Computed values

Within B3LYP-D4/C-PCM with no outer waters, [TiF2(OH)2(H2O)2] in water (distorted octahedral, singlet) is found to have a Ti–F bond length of 1.858 Å, a length of the Ti–O(H) bond of 1.815 Å, a shortest Ti–OH2 bond length of 2.276 Å and a longest Ti–O(aqua) distance of 2.283 Å.